Calculated properties

| crystal | case | method | remark | log10[uptake rate on W(110) / uptake rate on Si3N4] at 150 °C | log10[uptake rate on W(110) / uptake rate on Si3N4] at 250 °C | log10[uptake rate on W(110) / uptake rate on Si3N4] at 350 °C |
|---|---|---|---|---|---|---|
| clean W(110) vs. a-Si3N4 bearing 4.3 NH2/nm² and 4.3 NH/nm² | initial uptake of HfI4 after the inhibitor aniline (100 Pa; a layer with a one-molecule gap in each cell wherever it stays), gas-phase precursor at a pressure of 10 Pa | transition-state theory on r²SCAN+rVV10 (no better than guessing on published processes) | this method missed its lab check on sticking probabilities; first steps on ideal surfaces, not a film's selectivity; one patch of a glass that a learned potential made; the slab has a lower form; this approach missed its lab check on selectivity; uptake on Si3N4 may be too high; uptake on W(110) may be too high | 0.0 | 0.0 | 0.0 |